Crystal; Symmetry; Case; Theory; Remark; Result
gas-phase ligand exchange Co(Me-amd)2 + BH3 → CoH(Me-amd) + BH2N(C(CH3)(NCH3))(CH3); -; Me-amd: N,N'-dimethylacetamidinate; ωB97X-D3(BJ); -; "length of the first reactant's cobalt–nitrogen bond undergoing reaction 2.03 Å; Mayer bond order of the first reactant's reacting cobalt–nitrogen bond 1.08; q_Hirshfeld(Co) in the first reactant 0.37 e; length of the reacting B–H bond in the second reactant 1.20 Å; Mayer bond order in reactant 2 of the B–H bond involved in the reaction 0.98; Hirshfeld charge on B in the second reactant 0.18 e"
ZrO2(-111) (monoclinic, clean surface); -; ordered monolayer of the alcohol C10H5F17O (R-OH → RO* + H*, R = 1H,1H,2H,2H-perfluorodecyl, H* on a surface anion), 2.25 molecules per nm², 1 per cell; rev-vdW-DF2; "this kind of calculation missed its lab check; such tilts were far too large"; tail tilt angle θ from the surface normal 56 deg
the reaction RhCp(CO)2* → Rh(cyclo[CCHCHCHCH])(CO)2* + H* on Rh(211) precovered with 7.9 O per nm²; -; 1.78 nm² cell; harmonic transition-state theory on r2SCAN+rVV10//rev-vdW-DF2; "the same calculation in rev-vdW-DF2 missed its lab check on clean surfaces' barriers; the layer rearranges into a higher form than its reference, and a lower one may exist; the slab's lower magnetic state isn't used; may be too fast, as any rise to the separated fragments isn't counted"; log10 of the reactive uptake coefficient at 300 °C, excluding site blocking by the layer 0.0
Si(111) slab with every first-layer Si singly terminated by Cl; -; "Si atom (in SiH3; bonded to 3 H, and to Cl of the surface) of reacted Si2H6 (split into SiH3 (on Si) and ClH3Si (with Cl from the slab, with no bond to the surface)), coverage 0.87 per nm²"; HSE06 ΔSCF on r2SCAN+rVV10 geometries; "not checked against measurements; other products may be lower"; Si 2p3/2 XPS chemical shift referenced to the Si atom bonded to Si and 3 H in the free Si2H6 molecule 0.46 eV
Cl⁻ formation from gaseous SeCl(NiPr2) by electron-induced ion-pair dissociation, leaving Se(NiPr2)⁺; -; -; B2GP-PLYP-D3(BJ)//ωB97X-D3(BJ); not checked against measurements; thermodynamic threshold energy at 0 K 6.13 eV
a-InGaO (In:Ga = 2:1); -; "O atom (neighbours In at 2.05 Å (which has 7 O), In at 2.09 Å (5 O), Ga at 2.11 Å (5 O), In at 2.14 Å (5 O); 2.52 Å from the defect) at interstitial H (charge -1; as H on metal; nearest metals Ga at 1.6 Å, In at 2.1 Å, In at 2.6 Å, In at 3.2 Å and In at 3.5 Å)"; r2SCAN ΔSCF; "not checked against measurements; a learned potential made the glass; usually not the lowest form at this charge; without the cell's charged background, about 0.2 eV higher per unit of positive charge"; O 1s BE shift vs. mean O BE of the defect-free film -0.11 eV
H3PO4-facilitated water attack on cluster-modeled SiO2 (Si(OH)2F-OSiH3) with Si-O bond rupture in an aqueous medium; -; 3 further explicit waters, etchant at 1 mol/L, associative path; ωB97M-V/SMD//B3LYP-D4; this method missed its lab check; G(reactant complex) − G(separated reactants) at 25 °C 16.4 kJ/mol
post-reaction complex of the gas-phase protolysis Ti(CH3CH(CH3)O)4 + HI → Ti(CH3CH(CH3)O)3I + CH3CH(CH3)OH; -; singlet; r2SCAN-D4//ωB97X-D3(BJ); not checked against measurements; enthalpy relative to the separated reactants at 298 K -73.7 kJ/mol
α-cristobalite SiO2(101) with 4.9 single silanols per nm²; -; band of the antisymmetric deformation of CH3 bonded to O (2 modes per cell) at the reacting site after the step O-H* + Hf(MeCp)2Me(OMe) → O-Hf(MeCp)Me(OMe)* + MeCpH, 1.6 nm² cell; r2SCAN+rVV10; "such values missed their lab check in r2SCAN+rVV10; the product may have lower forms"; "intensity-weighted average harmonic wavenumber 1484 cm^-1; vibrational wavenumber in the harmonic approximation with hydrogen exchanged for deuterium 1070 cm^-1"
reaction Rh(PF3)* → Rh* + PF3* on Si-terminated MnP-type RhSi(011) (axes b < a < c) precovered with 15.2 Si per nm²; -; 1.58 nm² cell; r2SCAN+rVV10//rev-vdW-DF2; "the same calculation in rev-vdW-DF2 missed its lab check on clean surfaces' barriers; the surface itself rearranges; only an estimate, as no saddle converged; it binds differently on the clean surface"; ΔE_TS relative to the clean surface (gas-phase reference for both) -1.18 eV
gas-phase dissociative electron attachment e⁻ + P(SMe)3 → P(SMe)2⁻ + SMe; -; -; B2GP-PLYP-D3(BJ)//ωB97X-D3(BJ); not checked against measurements; thermodynamic threshold energy at 0 K 0.94 eV
polar orthorhombic hafnium oxide; Pca2_1; Sr_Hf–Sr_Hf center, charge -1, spin 1/2, about C1 symmetry, nucleus: O with 1 O at 1.46 Å, 2 Hf at 2.08 to 2.56 Å and 2 Sr at 2.38 to 2.51 Å, part of the defect, 3.41 Å from the atom with the most spin; r2SCAN on HSE06 geometries; "the electron may be partly the host's own; in a test radical the isotropic part was over 25% off the all-electron value"; "¹⁷O hyperfine coupling (A_xx + A_yy + A_zz)/3 0.18 MHz; anisotropic ¹⁷O hyperfine coupling constant b (A∥ = a + 2b) -0.15 MHz"